| Formula | Space group | System | Theory | Electronic DOS in a window of about ±0.4 eV centered on the Fermi energy [states/eV per atom] |
|---|---|---|---|---|
| CaPtSn | P31m | Ga-for-Sn substitution (Ga(Sn)), 1/9 substitution | rev-vdW-DF2 | 0.477 |